Calculated properties

| formula | space group | functional | result |
|---|---|---|---|
| NaBiTiO4 | Pbcm | r2SCAN+rVV10 | minimum energy spacing between the highest and second-highest valence bands near the band edge 0.00 eV; lowest hole effective mass in any crystal direction 1.24 m_0; abs(Ev↑ − Ev↓) 0.00 eV; VB1–VB2 splitting at the VBM 0.29 eV |
| Cu3GaAl8O15 | P1 | DFT (r2SCAN) | minimum energy spacing between the highest and second-highest valence bands near the band edge 0.06 eV; lowest hole effective mass in any crystal direction 2.83 m_0; VB1–VB2 splitting at the VBM 0.07 eV |